DFT results

When HfNbSn (I4/mmm, No. 139) is calculated with SevenNet-0 (machine-learned potential), the V/N is 21.5 A^3/atom.
When a Ga_Zn center (next to 4 Ir and 6 Zn) in SrIr5Zn7 (C2, No. 5) (1 in 14) is calculated with PET-OMat-S (machine-learned potential), the substitutional energy is -0.35 eV.
When an As_S center in Li2PbSnS2Se2 (C2, No. 5) (1 in 8) is calculated with MN15 (remark: doubtful), the theoretical widest DOS gap near the Fermi level EF is 2.549 eV.
When a neutral Cl_i center in Cs2SnCl4Br2 (I4/mmm, No. 139) (36-atom cell) is calculated with r²SCAN, the theoretical widest DOS gap near the Fermi level EF is 1.142 eV and the theoretical electronic gap between occupied and empty levels is 1.142 eV.
When a (110)-oriented surface of AgCuAl3 (I4mm, No. 107) (5.9 Å film) is calculated with r²SCAN, the mean density of states in a window of roughly ±0.2 eV centred on EF is 0.471 states/eV per atom.
We ran HSE06 on Ti substituting for Ge in GeCu2O4 (C2/c) (1 in 4) and found that its substitutional energy is -4.30 eV.
When Cu3NiTe4 (P-43m, No. 215) is calculated with HSE06, the V/N is 24.4 A^3/atom.
We ran GW (G0W0 from r²SCAN) on AgTaO3 (Pm-3m) and found that its theoretical band-gap energy is 2.90 eV.
When a Ga_Sn center in CdSnS2 (P4/mmm, No. 123) (1 in 8) is calculated with vdW-DF-C09, the substitutional energy is 0.06 eV.
We ran HSE06 on a neutral Hf-on-Rh antisite (site 2 of 3) in La2HfRh4Ge3 (P-4m2) (30-atom cell, from the pure elements) (remark: doubtful: it includes the strain energy of another functional's geometry) and found that its defect formation energy is 1.96 eV.
We ran DD-RSH-CAM on KBiSSe (R3m, No. 160) and found that its theoretical widest DOS gap near the Fermi level EF is 2.045 eV and its theoretical electronic gap between occupied and empty levels is 2.045 eV.
When Mo4CoGaSe2S6 (R3m) is calculated with PBEsol, the magnetization M is 0.13 μB/atom.
We ran BLYP on Si substituting for Ru in Ba2LaRuO6 (P-1) (1 in 4) (remark: not the ground state; doubtful: it includes the strain energy of another functional's geometry) and found that its substitutional energy is -2.62 eV.
We ran r²SCAN+D3(BJ) on a (010)-oriented surface of Ca3YZr2N6 (C2/m, No. 12) (10.0 Å film) and found that its surface energy is 2.34 J/m^2.
When Mg2La8In (C2/m) is calculated with PBEsol, the formation energy from the elements is -0.11 eV per atom.
We ran r²SCAN on BaHgSnS4 (Ama2) and found that its unit-cell edge length a is 10.95 Å, its b-axis lattice constant is 10.93 Å and its cell length c is 6.693 Å.
We ran MGGAC on a (101)-oriented surface of Pt5Zn4Ga (P4/mmm, No. 123) (8.4 Å film) (remark: doubtful: the cells may differ in a second way, such as a distortion that only some of them made, so their differences needn't come from the stated change) and found that its mean density of states in a window of roughly ±0.2 eV centred on EF is 0.274 states/eV per atom.
When a (100)-oriented surface of ordered Hf0.5Ti0.5VO4 (Cmmm, No. 65) (9.7 Å film) is calculated with MACE-MPA-0 (machine-learned potential), the surface energy is 0.49 J/m^2.
When a (10-10)-oriented surface of CoAg2Cu3 (P-3m1, No. 164) (9.2 Å film) is calculated with PBEsol+SOC, the magnetization M is 0.28 μB/atom.
We ran TASK on a (110)-oriented surface of YTaN2O (Pmc21, No. 26) (12.5 Å film) and found that its electron affinity (EA) is 2.41 eV.
When a (11-20)-oriented surface of Ag4Al3 (R-3m, No. 166) (7.2 Å film) is calculated with PBEsol, the WF is 4.19 eV.
When a (100)-oriented surface of Mn3Zn2Ga2 (C2/m, No. 12) (9.0 Å film) is calculated with HSE06 (remark: doubtful), the WF is 4.03 eV.
When a Zn_Sn center in orthorhombic tin(II) sulfide (Pnma, No. 62) (1 in 16) is calculated with r²SCAN0, the theoretical widest DOS gap near the Fermi level EF is 2.250 eV and the theoretical electronic gap between occupied and empty levels is 2.250 eV. Experiment gives undoped SnS (orthorhombic, Pnma) a band gap of 1.1 eV (approximate).
When a (100)-oriented surface of HfSi2C3 (Imm2, No. 44) (6.4 Å film) is calculated with r²SCAN, the electron affinity (EA) is 3.26 eV.